Computed values

| Formula | Case | Theory | Remark | out-of-plane IR intensity per cell [km/mol] |
|---|---|---|---|---|
| otherwise H-covered Si(110) | band of the wag of SiH2 bonded to Ge and Si (one mode per cell) at the reacting site after the step Si2H6(g) → Si2H5* + H* (at two bonded surface atoms (bare Si and bare Ge)), 1.3 nm² cell | GGA-PBEsol | not checked against measurements; the product may have lower forms | 59 |
| (2×2)-O/Ru(0001), 0.25 ML in hcp hollow sites | band of the skeletal bend at N bonded to two C and two Ru (the higher in wavenumber of 2 such; one mode per cell) at the reacting site after the step SiMe3(NMe2) → SiMe3* + NMe2*, 1.0 nm² per periodic cell | GGA-PBEsol | not checked against measurements; the product may have lower forms | 0.0 |
| bare (110)-oriented Mo | band of the antisymmetric C-H stretch of CH3 bonded to three Mo (one mode per cell) at the reacting site after the step Pt(MeCp)Me3 → Pt(MeCp)Me2* + Me*, 1.1 nm² per periodic cell | r2SCAN+rVV10 | not checked against measurements; other bonds also changed, which the equation doesn't show; the product may have lower forms | 0.0 |
| (-111) facet of monoclinic HfO2 hydroxylated to 2.3 terminal and 2.3 bridging OH sites per nm² | band of the scissor of CH2 bonded to Al and C (2 modes per cell) at the reacting site after the step O-H* + AlEt3 → O-AlEt2* + C2H6, 1.3 nm² per periodic cell | r2SCAN+rVV10 | not checked against measurements; the product may have lower forms | 4.8 |